Calculated properties

PBEsol ΔSCF on r2SCAN+rVV10 geometries predicts that a surface Hf atom (bonded to 6 O, and to O of the adsorbate; 1.5 Å below the adsorbate-free surface's top heavy atom) beside the adsorbed product of the step O-H* + O-MoO2Cl* → (O)2MoO2* + HCl (earlier: MoO2Cl2 binds at O-H and loses Cl as HCl) on OH-terminated m-HfO$_2$($\bar{1}$11) (terminal OH: 2.3 nm⁻², bridging OH: 2.3 nm⁻²) (at a coverage of 0.76/nm²) (remark: its lab check passed, but had no case like this; its calibration, in a metal, may not carry over; the product may have lower forms; less sure for a transition metal in a compound) has a Hf 4f7/2 BE (vs. E$_{vac}$ of the adsorbate-free surface, one-point calibration to experiment) of 21.05 eV.